## Nb2WS4Se2 (Cm, no. 8), two-dimensional (2D) nanosheet, thickness 1 layer
DFT (LDA) results
remark: doubtful: it includes the strain energy of another functional's geometry
formation energy: -0.99 eV per atom

## YWN3 (Pmc2_1, no. 26)
PET-OMAD-S+D3(BJ) (machine-learned potential) results
remark: doubtful: it relaxed to a cell whose proportions differ from the given one's by over 8%
formation energy: -1.19 eV per atom

## Sc2PdCu2(101) slab (P4/mbm, no. 127), 12.3 Å slab
BEEF-vdW results
work function: 3.42 eV

## VSiC2 (P3m1, no. 156), neutral C monovacancy (v_C) (site 1 of 6), 48-atom supercell, elemental reference states
DFT (LDA) results
remark: doubtful: it includes the strain energy of another functional's geometry
formation energy: 1.33 eV

## Ta5B2Ge (I4/mcm), Al substituting for B, 12.5% Al
DFT-r2SCAN results
lattice constant a: 6.307 Å
lattice constant c: 11.66 Å
mean distance from the doped site to its nearest neighbour: 2.223 Å
change in volume per atom: 2.326 %

## SrIn5 (F-43m, no. 216), Cd replacing In (CdIn) (6-fold site), 1 of 20 replaced
DFT-r2SCAN results
remark: doubtful
substitution energy: -0.01 eV

## Y2Zn2Al (P4/mbm)
DFT-HSE06 results
density of states within about 0.4 eV of the Fermi level: 0.646 states/eV per atom

## La3Pd2Ag (R-3c), neutral Ag-on-Pd antisite, 24-atom cell, from the pure elements
DFT-PBEsol results
formation energy: 1.23 eV

## Pb4Sn3S7 (R3m, no. 160)
DFT-PBEsol results
bulk modulus: 60 GPa

## CaPt2Au4 (I4/mmm)
MACE-MPA-0 (machine-learned potential) results
bulk modulus: 117 GPa

## Hf2ZrS2Se4 (C2/m, no. 12), two-dimensional (2D) nanosheet, 2 ML
HSE06+D3 results
mean distance to the nearest neighbour: 2.607 Å
height between the outermost atoms: 9.480 Å
mean spacing of the layers: 6.306 Å

## ordered Ga0.25Al0.75Sb (Amm2, no. 38), Se replacing Sb (SeSb) (next to 4 Al), 1 of 16 replaced
DFT-PBEsol results
substitution energy: -0.17 eV